Computed values

Calculations on a (110)-oriented surface of cubic LaCr<sub>2</sub>Al<sub>20</sub> (Fd-3m, No. 227) (terminated by half a layer of CrAl over 2 Al) with DFT-r2SCAN yield a γ<sub>surf</sub> of 1.19 J/m².